When monoclinic RuZn3Cd3 in C2/m, No. 12 is calculated with r2SCAN meta-GGA, the crystal density is 8.449 g/cc, the avg. NN distance rNN is 2.749 Å, the lattice parameter a is 7.796 Å, the b is 7.991 Å, the unit-cell parameter c is 5.485 Å and the β (conventional cell) is 133.1 degrees.

We ran r2SCAN meta-GGA on monoclinic La2Pd7PtAl6 in Pm, No. 6 and found that its crystal density is 8.089 g/cc, its avg. NN distance rNN is 2.619 Å, its lattice parameter a is 7.414 Å, its b is 4.278 Å, its unit-cell parameter c is 9.264 Å and its β (conventional cell) is 105.4 degrees.